GFN1-xTB (tight binding) gives ordered Si0.125Ge0.875 (P-4m2) (under uniaxial strain of +3% in the [001] direction) an atomic volume of 24.3 Å³ per atom. r²SCAN+D3(BJ) predicts that AlGaS2Se (Cmc21) (remark: doubtful) has an electron band mass of 0.42 m0. SCAN gives MgPbSSe (P-6m2) (-0.8% biaxial strain in the (0001) plane) an atomic volume of 23.0 Å³ per atom. r²SCAN+D3(BJ) predicts that C8H10Se4 (P21) has a heat of formation of 0.03 eV per atom. DFT (LDA) predicts that a sheet of MgCl2 (-0.5% biaxial strain in its plane) has a calculated smallest direct gap of 6.063 eV. DFT (r2SCAN) predicts that Fe6AlGe (P-6m2) (NSP calculation) has a DOS near EF (about ±0.2 eV) of 2.382 states/eV per atom and an energy difference E − E(FM start) of 852.9 meV per Fe atom. DFT (r2SCAN) gives CoPSe (P21/c) (under 3 GPa pressure) an atomic volume of 14.6 Å³ per atom. PET-MAD-S 1.6 (machine-learned potential) gives Na2TiN2 (P-3m1) an incompressibility of 54 GPa. DFT (r2SCAN) predicts that CsRb2CoO4 (I-4m2) has a directional harmonic mean hole mass ⟨1/mh*⟩⁻¹ of 2.149 m0. DFT-PBEsol predicts that ordered Ga0.2Al0.8As0.2Sb0.8 (Imm2) (under 4 GPa pressure) has an atomic volume of 26.2 Å³ per atom. DFT-PBEsol gives Fe6ZnSi (R-3m) a DOS near EF (about ±0.2 eV) of 0.895 states/eV per atom, a DOS spin polarization near EF of -22.31 % and a largest local spin magnetic moment μ_spin of 2.315 μB. MACE-MPA-0 (machine-learned potential) predicts that VPt2Al4 (R-3m) (remark: not the ground state) has an arithmetic mean of the Voigt and Reuss shear moduli of 80.84 GPa, an E_VRH of 206.8 GPa, a C11 of 272.4 GPa, a C12 of 111.9 GPa, a C13 of 89.14 GPa and a C33 of 277.9 GPa. r²SCAN+D3(BJ) predicts that GaBNAs (Cmm2) (remark: doubtful) has a directional harmonic mean hole mass ⟨1/mh*⟩⁻¹ of 0.709 m0. DFT (r2SCAN) gives HfV3Mg2C2 (P3m1) a heat of formation of -0.34 eV per atom. DFT-PBEsol gives SrMoTeO6 (P312) (remark: without LO-TO splitting) an ω_max(Γ) of 695 1/cm. HSE06+D3 gives ordered InTe0.25Se0.25S0.5 (P1) a density of 4.980 g/cm3, a ⟨dNN⟩ of 2.586 Å, a unit-cell edge length a of 8.024 Å, a lattice constant b of 8.029 Å and a c-axis length of 9.119 Å.